DFT results

When a free-standing (011) slab of nonpolar orthorhombic (Pbcn) HfO2 with 12 cation layers (4.9 x 5.7 x 5.2 Å reference cell for hkl, uncovered surfaces) is calculated with r²SCAN+rVV10 (remark: not checked against measurements), the surface energy (mean of both faces) is 2.06 J/m², the energy relative to the bulk monoclinic (P21/c) phase is 526.9 meV per cation, the energy of the crystal that it was cut from relative to the bulk monoclinic (P21/c) phase is 120.4 meV per cation and the magnitude of the difference between its faces' vacuum levels is 0.00 eV.